{"compound": "aqueous-phase rupture of the Si–O linkage by the HF/H₃O⁺ pair in titanium silicate modeled as the cluster Si(OH)₃-OTi(OH)₃", "system": "explicit solvation by 3 extra waters, 1 molar etchant in preassociated form, associative channel", "method": "ωB97M-V/SMD//B3LYP-D4", "remark": "this method missed its lab check; includes the metal's uptake of water; the metal may hold too few waters; forms with a further bridge, which can be much lower, were left out", "ΔG(separated reactants → adduct IM3) at 25 °C [kJ/mol]": 17.3, "Gibbs free energy of TS4 (Si–O cleavage and H transfer) relative to the separated reactants at 25 °C [kJ/mol]": 39.1, "ΔG of the product complex vs. separated reactants (25 °C) [kJ/mol]": 3.3}
{"compound": "methylated amorphous SiO2 (a model of SiOCH), with 2.8 Si-CH3 and 1.4 OH per nm²", "system": "full inhibitor layer of trimethoxy(propyl)silane (bound by Si(nPr)(OMe)3 + H* → SiC5H13O2* + CH4O), 1.45 nm² cell, 0.7 molecules per nm²", "method": "r²SCAN+rVV10", "remark": "another form might fill its gaps; one patch of a glass that a learned potential made; the slab may have a lower form; this layer may not form", "energy of the highest occupied electronic state of the slab with respect to the vacuum level [eV]": -6.77, "slab CBM position on the absolute (vacuum) energy scale [eV]": -1.23}
{"compound": "4H-RbTaO₃", "system": "stress-free C2221 structure", "method": "r²SCAN+rVV10", "remark": "not checked against measurements; the 4H hexagonal cell's phonons weren't tested", "min(a, b, c) [angstrom]": 5.933, "middle lattice parameter [angstrom]": 5.965, "largest of the lattice constants a, b and c [angstrom]": 9.648, "cell volume per formula unit [Å3]": 73.80, "Δr_max from ideal atomic positions [angstrom]": 0.18}
{"compound": "sapphire (aluminium oxide)", "system": "C_Al defect, charge +2, spin 1/2, about C1 symmetry, nucleus: O with 4 Al at 1.88 to 2.04 Å, 2.44 Å from the atom with the most spin", "method": "HSE", "principal component of A(¹⁷O) with the smallest absolute value [MHz]": 3.59, "¹⁷O principal hyperfine coupling constant (middle by magnitude) [MHz]": 3.72, "¹⁷O HFC principal value Aii (greatest in magnitude) [MHz]": -77.6, "core spin-polarisation contribution to A_iso(¹⁷O) [MHz]": 22.5}
{"compound": "isolated neutral O–Bi atom pair", "system": "lowest electronic state found, classical scattering, repulsive part of the potential, vs. center-of-mass energy", "method": "scalar-relativistic CCSD(T)", "remark": "not checked against measurements", "transport cross section at 100 eV [Å²]": 3.43, "transport cross section at 300 eV [Å²]": 2.07, "transport cross section at 1000 eV [Å²]": 1.05}
{"compound": "amorphous TiO2 with 4.1 OH per nm²", "system": "reaction [C4H9S]* + Ru(EtCp)2 → EtCp* + [C4H9S]Ru(EtCp) (Ru(EtCp)2 = bis(ethylcyclopentadienyl)ruthenium) at a full inhibitor layer of butanethiol (bound by BuSH + OH* → C4H9S* + H2O; 2.7 per nm²), 1.46 nm² cell, gas at 10 Pa", "method": "transition-state theory on HSE06-D3(BJ)//r²SCAN+rVV10", "remark": "not checked against measurements; from a constrained structure, not a true saddle; one patch of a glass that a learned potential made; the constraint may raise the top; the products lie above the transition state; the separated products may be too high; with estimated vibrations", "log10(r_net / s⁻¹) per site at 150 °C, competing reactions neglected": -17.5, "log10(r_net / s⁻¹) per site at 250 °C, competing reactions neglected": -14.3, "log10(r_net / s⁻¹) per site at 350 °C, competing reactions neglected": -12.3}
{"compound": "non-crystalline InGaZnO₄", "system": "O atom (bonded to 1 In, 1 Ga and 1 Zn; 3.39 Å from the defect) at an O vacancy holding one H (charge -1; as H on metal; the missing O was bonded to 3 In and 1 Ga; nearest metals Ga at 1.5 Å, Zn at 1.9 Å, Ga at 2.2 Å, Zn at 3.2 Å and Ga at 3.3 Å)", "method": "HSE06 on r²SCAN geometries", "remark": "such values missed their lab check; a learned potential made the glass; metals trap two of the electrons, and in HSE06 such forms are almost never as stable as charge +1", "¹⁷O QCC (C_Q) [MHz]": 4.33}
{"compound": "elementary step CH₄* → CH₃* + H* on CH₃-precovered Ir(111) (7.8 CH₃/nm²)", "system": "lateral cell area: 1.03 nm²", "method": "harmonic transition-state theory on RPBE//rev-vdW-DF2", "remark": "the barrier may be too high, as the path starts above the reactants' lowest state", "log₁₀ of the forward rate constant kf (s⁻¹) at 200 °C": -18.4, "log₁₀ of the forward rate constant kf (s⁻¹) at 300 °C": -13.6, "log₁₀ of the forward rate constant kf (s⁻¹) at 400 °C": -10.2, "log10 of the reverse rate constant in s⁻¹ at 300 °C, per site at unit coverages": 8.6, "log10 γ (reaction probability per gas-phase collision with the surface, no blocking by the layer, 300 °C)": -26.6}
{"compound": "amorphous phase of In-Ga-Zn-O with 5:1:3 cation stoichiometry", "system": "O atom (of those within 4 Å) whose 1s level changes most at an O vacancy (charge 0)", "method": "LAK ΔSCF on r²SCAN geometries", "remark": "not checked against measurements; a learned potential made the glass; some sites may ionize in a larger cell; some sites aren't minima in HSE06", "mean O 1s binding energy of 15 sites minus that of all O atoms in the defect-free film [eV]": -0.06, "O 1s chemical shift with respect to the average O 1s binding energy in the defect-free film, lowest of 15 sites [eV]": -1.03, "O 1s BE shift vs. the defect-free film's O mean (highest of 15 sites) [eV]": 0.55, "1σ of the O 1s CLS (N = 15 sites) [eV]": 0.38}
{"compound": "clean Cu(111)", "system": "reaction Hf(OtBu)4 → C16H35HfO4* + H* (by C-H scission; Hf(OtBu)4 = tetrakis(tert-butoxo)hafnium) at a full inhibitor layer of 3-hexyne (bound by hexyne → C6H9* + ½ H2; 2.7 per nm²), less one molecule per cell,, slab cell with a surface area of 1.48 nm²", "method": "r²SCAN+rVV10", "remark": "the inhibitors move aside, over an unknown barrier", "C–H distance between the reacting atoms in the transition state [angstrom]": 1.75, "H–Cu distance between the reacting atoms in the transition state [angstrom]": 1.61, "C–Cu distance between the reacting atoms in the transition state [angstrom]": 2.20}
{"compound": "amorphous phase of In-Ga-Zn-O with 2:1:2 cation stoichiometry", "system": "O atom (bonded to 1 Ga and 2 Zn; 3.18 Å from the defect) at an O vacancy (charge 0; the missing O was bonded to 2 In and 2 Zn; nearest metals Zn at 1.8 Å, In at 1.9 Å, Zn at 2.2 Å, In at 2.5 Å and In at 2.9 Å)", "method": "HSE06 on r²SCAN geometries", "remark": "such values missed their lab check; a learned potential made the glass; it may ionize in a larger cell", "¹⁷O QCC (C_Q) [MHz]": 4.48}
{"compound": "polar orthorhombic (Pca21) Hf0.5Zr0.5O2 with Si on 6.25% of the cation sites", "system": "clamped to the polar phase's (001) plane at -1% biaxial strain, in its own lowest orientation, one quasi-random Hf15Zr15Si2O64 cell", "method": "r²SCAN+rVV10", "effective CN of O": 3.1, "mean bond length around O [angstrom]": 2.081}
{"compound": "MnP-type NiSi (101) twin boundary with Cl in place of Si", "system": "with 0.99 solute atoms per square nanometre", "method": "r²SCAN + Landauer transport", "remark": "this method missed its lab check on pure metals' clean boundaries; a lower structure may exist; may not be converged", "increase in resistance-area product over the clean boundary [fΩ m²]": 0.43, "RA product [fΩ m²]": 2.11, "mean electron reflection probability [%]": 56.8, "Landauer conductance per unit area [×10¹⁵ S/m²]": 0.2694}
{"compound": "cubic boron nitride", "system": "Naᵢ migration, path: the lowest for long-range travel, charge +1", "method": "HSE", "remark": "not checked against measurements", "lowest principal value of the elastic dipole difference, saddle point minus orientation-averaged ground state (positive = expansive) [eV]": -20.4, "middle eigenvalue of ΔP = P_saddle − ⟨P_ground state⟩, with ⟨ ⟩ the average over orientations (positive for lattice expansion) [eV]": 23.4, "ΔP_max, largest principal elastic dipole of the transition state after subtracting the orientation-averaged ground-state dipole (positive for dilatation of the crystal) [eV]": 23.4}
{"compound": "Au", "space_group": "Fm-3m", "system": "cleavage through a sheet of Sn on Au sites in the (111) plane, 3.39 Sn per nm² or 1 per 4 primitive cells of the plane, neutral cell, cut between atomic planes 2.38 Å apart", "method": "RPBE on rescaled r²SCAN geometries", "remark": "not checked against measurements", "relaxed work of separation W_sep (both surfaces combined) [J m⁻²]": 0.785}
{"compound": "isolated neutral S–Br atom pair", "system": "lowest state found, E(AB) − E(A) − E(B)", "method": "scalar-relativistic PBE0", "remark": "not checked against measurements", "interaction energy ΔE_int at 0.2 Å [eV]": 10454.1, "interaction energy ΔE_int at 0.25 Å [eV]": 6430.9, "interaction energy ΔE_int at 0.3 Å [eV]": 4171.6, "interaction energy ΔE_int at 0.35 Å [eV]": 2851.0, "interaction energy ΔE_int at 0.4 Å [eV]": 2042.3, "interaction energy ΔE_int at 0.45 Å [eV]": 1511.9}